| formula | system | functional | remark | ⁶⁹Ga isotropic hyperfine coupling [MHz] | ⁶⁹Ga anisotropic hyperfine parameter b (A∥ = a + 2b) [MHz] |
|---|---|---|---|---|---|
| monoclinic gallium oxide | V_{O}-N_{O} associate, charge +2, spin 1/2, on the O site with 4 Ga at a mean 2.01 Å and the O site with 3 Ga at a mean 1.87 Å, about C1 symmetry, nucleus: Ga with 4 O at 1.83 to 1.87 Å, 3.33 Å from the atom with the most spin | PBEsol on HSE06 geometries | the isotropic part lacks core polarization | -10.0 | 0.45 |